Calculations on hexagonal TaTiGe [P-62m] with PBEsol yield a second-order elastic constant C44 of 110.6 GPa, a Poisson's ratio (Voigt–Reuss–Hill average) of 0.292, an isotropic aggregate V_P of 5.352 km s⁻¹, a transverse sound velocity v_t of the polycrystalline aggregate of 2.899 km s⁻¹ and an elastic Debye temperature θ_D of 382.5 K.
Calculations on tetragonal LaTi2Zn4 [I4/mmm] with PBEsol yield a K_0 of 95 GPa.